First-principles data

Within r2SCAN, Er3Pt2Si3 (Cmcm) is found to have a mass density of 10.67 g/cm³, a formation energy ΔE_cp relative to the most competing phases of 0 meV atom⁻¹ and a DOS at the Fermi level of 0.25 per eV per atom.
Within r2SCAN, La3Ir intermetallic (Pnma) is found to have a largest atomic magnetic moment of 0.07 μB, a spontaneous magnetization of 0.06 T and an absolute spin polarisation at the Fermi level of 2 %.
Within r2SCAN, ZrFe3Ge2 (zirconium iron germanide) (Pmmn) is found to have a net magnetic moment μ of 1.0 μB/atom.
ordered Hg0.5Cd0.25Zn0.25S (I-4) (temperature: 600, bands: hse06, carriers: electrons, doping: 19) was studied in strained cells' levels (r2SCAN, without spin-orbit coupling), where its deformation potential Ξ of the conduction band equals 4.7 eV.
palladium(II) selenate (C2/c) was studied in r2SCAN+U, where its heat of formation equals -0.6 eV atom⁻¹.
Within r2SCAN+rVV10, TaW2 (Fmmm) is found to have a spectral width of the hyperbolic region of 0.00 eV, a CIELAB chroma C*_ab of 4, a CIE L* of 79, an a* (CIE 1976 L*a*b*) of 2, a color coordinate b* of 3 and a smallest principal plasma frequency ħω_p of 6.90 eV.
AgMgGaTe3 (silver magnesium gallium telluride) (Cm) was studied in HSE06, where its computed energy band gap equals 1.1 eV.
Ca3SnTe4 (P4/mmm) was studied in r2SCAN+rVV10, where its average volume per atom equals 32 A^3/atom.
Within HSE06, ZnAl2GeN4 (Pmn21) is found to have a computed E_g (direct) of 4.44 eV, a mass density of 4.74 g/cm³ and a formation energy ΔE_cp relative to the most competing phases of -2 meV atom⁻¹.
AgIn3As2S2 (P-4m2) was studied in DD-r2SCANH with spin-orbit coupling, where its DD-r2SCANH minimum direct gap minus fundamental gap equals 0.00 eV.
Within r2SCAN, double perovskite Ca2FeIrO6 is found to have a TD-DFT optical penetration depth δ_p at λ = 30.4 nm of 11.1 nm, a TD-DFT optical penetration depth δ_p at λ = 58.4 nm of 7.8 nm, a reflectivity at 30.4 nm (TDDFT) of 3.26 % and a reflectivity at 58.4 nm (TDDFT) of 8.3 %.
Bi3ScS6 (bismuth scandium sulfide) (P21/m) was studied in r2SCAN+rVV10, where its mass density equals 6.23 g/cm³, its formation energy ΔE_cp relative to the most competing phases equals 41 meV atom⁻¹ and its cohesion energy equals 3.88 eV atom⁻¹.